Computed values

Task: estimate the optB86b-vdW result for PbIF [P4/nmm].
Answer: mass per unit volume 7.38 g/cm3 and signed distance to the hull of all other phases (positive above) -19 meV atom⁻¹